Computed values

compound, symmetry, theory, formation energy per atom [eV/atom]
AlGa5Te6, "Cm, monoclinic", rVV10, -0.3